r²SCAN predicts that Sr5Pd2Ag2 in Cmce, #64 has an energy of formation of -0.38 eV/atom.
r²SCAN+U gives BaSr2Mn2Si4O14 in C2, #5 an energy of formation of -3.05 eV/atom.
r²SCAN predicts that TmCuPb in P63mc, #186 has an energy of formation of -0.48 eV/atom.
r²SCAN gives CaY2Co in C2/m, #12 an energy of formation of -0.01 eV/atom.
r²SCAN+U gives Na4PuMo4O16 in I41/a, #88 an energy of formation of -2.28 eV/atom.
r²SCAN gives MgPd4Al3 in P4/mmm, #123 an energy of formation of -0.87 eV/atom.
r²SCAN+rVV10 predicts that Cs2TcBr5Cl in I4mm, #107 has an energy of formation of -1.44 eV/atom.
r²SCAN+rVV10 gives Bi3AsS6 in Cmc21, #36 an energy of formation of -0.29 eV/atom.
r²SCAN+rVV10 predicts that CoTaTe3 in P21/m, #11 has an energy of formation of -0.30 eV/atom.
r²SCAN gives Pd6Pt3Ga in P21/m, #11 an energy of formation of -0.21 eV/atom.
r²SCAN predicts that ScCo6P4 in P-6m2, #187 has an energy of formation of -0.71 eV/atom.
r²SCAN+rVV10 predicts that Li2PbThBr8 in P-1 has an energy of formation of -1.61 eV/atom.
r²SCAN gives Pd4AlGe in Pmc21, #26 an energy of formation of -0.67 eV/atom.
r²SCAN+U predicts that CsMn(HSO4)(SO4)·2H2O in P1, #1 has an energy of formation of -1.58 eV/atom.
r²SCAN+rVV10 gives La3P in Pnma, #62 an energy of formation of -0.88 eV/atom.
r²SCAN+rVV10 gives RbSbS3 in P21, #4 an energy of formation of -0.66 eV/atom.
r²SCAN+U gives FeGeSbO6 in P42nm, #102 an energy of formation of -1.76 eV/atom.
r²SCAN gives Y4Ga12Sn in Im-3m, #229 an energy of formation of -0.48 eV/atom.
r²SCAN gives Ti3FeRu4 in P4/mmm, #123 an energy of formation of -0.62 eV/atom.
r²SCAN+rVV10 gives ordered RbI0.6Br0.4 in C2/m, #12 an energy of formation of -1.81 eV/atom.
r²SCAN+rVV10 predicts that C15H17N3O in P-1, #2 has an energy of formation of -0.11 eV/atom.
r²SCAN predicts that Ti2NiGa2 in P4/mbm has an energy of formation of -0.47 eV/atom.
r²SCAN gives Ti3TaIr2 in P4/mmm, #123 an energy of formation of -0.66 eV/atom.
r²SCAN predicts that Li2SrCl4 in I-42d, #122 has an energy of formation of -2.37 eV/atom.
r²SCAN+rVV10 predicts that Sr2SnTe4 in Ama2, #40 has an energy of formation of -1.20 eV/atom.
r²SCAN gives CsRbK2V2O7 in C2/m an energy of formation of -2.44 eV/atom.
r²SCAN gives Ti2NbRh2Al5 in P4/mbm, #127 an energy of formation of -0.69 eV/atom.
r²SCAN+rVV10 gives Rb3AcSb2Se6 in C2/m, #12 an energy of formation of -1.21 eV/atom.
r²SCAN predicts that Ca5Pu3N8 in R-3m has an energy of formation of -1.36 eV/atom.
r²SCAN predicts that Y16Mg3Pd4Al in R3m has an energy of formation of -0.40 eV/atom.
r²SCAN+rVV10 predicts that C12H9GdN2O8 in Cc, #9 has an energy of formation of -0.77 eV/atom.
r²SCAN predicts that Ce4O4S3 in Pbam, #55 has an energy of formation of -3.19 eV/atom.